Within r2SCAN, a neutral Ti-on-Mo antisite (next to 4 Mo and 4 Ti) in TiNbMo2 [F-43m] (32-atom cell) is found to have a density of states within about 0.4 eV of the Fermi energy of 1.142 states/eV per atom. Sn substituting for In in CoNi2InSb [P-6m2] (1 in 6) was studied in r2SCAN (remark: doubtful), where its net μ_spin per cell equals 4.726 μB.